* AlZnIrTi [F-43m, No. 216]: rVV10 bulk modulus 164 GPa
* CaLa2AlO [P4/mmm]: SevenNet-0 (machine-learned potential) bulk modulus 63 GPa
* In₃CuPd₄ [P4/mmm, No. 123]: PET-MAD-S 1.6 (machine-learned potential) bulk modulus 122 GPa
* Cd₅S₂Se₂Te [I-4m2, No. 119]: PET-OMat-S (machine-learned potential) bulk modulus 45 GPa
* TiHf4AlC2 [P-6m2]: MACE-MPA-0 (machine-learned potential) bulk modulus 143 GPa
* RhBa₄AsBrCl [P2/m, No. 10]: GGA-PBEsol bulk modulus 31 GPa
* In4AlPN4 [Imm2]: PET-MAD-S 1.6 (machine-learned potential) bulk modulus 124 GPa
* GaZnCoIr [F-43m, No. 216]: MACE-MPA-0 (machine-learned potential) bulk modulus 191 GPa
* LaLu5WO12 [P1]: PET-OMAD-S (machine-learned potential) bulk modulus 102 GPa
* Ni₂Co₂AgNb [Imm2, No. 44]: MACE-MPA-0 (machine-learned potential) bulk modulus 202 GPa
* ZrTaGe2Si2 [C2/m]: PET-OMAD-S (machine-learned potential) bulk modulus 128 GPa
* Li₂LaNaCl₆ [R3, No. 146]: HSE bulk modulus 18 GPa
* BaMg2O3 [Immm]: GGA-PBEsol bulk modulus 115 GPa
* HfTe2S [P21/m]: rVV10 bulk modulus 42 GPa
* Al₃BN₂As₂ [P3m1, No. 156]: GGA-PBEsol bulk modulus 121 GPa
* TaLaSr₂Se₆ [R-3, No. 148]: PET-OMat-S (machine-learned potential) bulk modulus 48 GPa
* AlGa₂Sr₂ [Immm, No. 71]: HSE bulk modulus 36 GPa
* Zn₃CaO₄ [P-4m2, No. 115]: MACE-MPA-0+D3(BJ) (machine-learned potential) bulk modulus 107 GPa
* cubic NiP₂: PET-OMAD-S (machine-learned potential) bulk modulus 165 GPa
* NbRhCo4 [F-43m]: PET-OMat-S (machine-learned potential) bulk modulus 196 GPa
* Hg₆SeSTe₄ [C2, No. 5]: PET-MAD-S 1.6 (machine-learned potential) bulk modulus 14 GPa
* HfNi3Zn4 [I4/mmm]: HSE bulk modulus 125 GPa
* SnGe₃S₂Se₂ [R3m, No. 160]: GGA-PBEsol bulk modulus 49 GPa
* Zn₂PbRb₂S₄ [C2/m, No. 12]: GGA-PBEsol bulk modulus 30 GPa
* Ga7NAs6 [R3]: PET-OMat-S (machine-learned potential) bulk modulus 67 GPa
* In₃AuP₂Te₂ [P-4m2, No. 115]: GGA-PBEsol bulk modulus 57 GPa
* TiAg₂Se₃ [Imm2, No. 44]: GGA-PBEsol bulk modulus 59 GPa
* InLaSe₂ [R3m, No. 160]: GGA-PBEsol bulk modulus 36 GPa
* GeSi₅C₅Sn [P3m1, No. 156]: PET-MAD-S 1.6 (machine-learned potential) bulk modulus 169 GPa
* PbBi₃Zr₄La₄ [I4mm, No. 107]: GGA-PBEsol bulk modulus 71 GPa
* NbHf₃Ta₄C₄ [P1, No. 1]: SevenNet-l3i5 (machine-learned potential) bulk modulus 203 GPa
* Sn4HgPbS2Te4 [Cm]: r²SCAN bulk modulus 21 GPa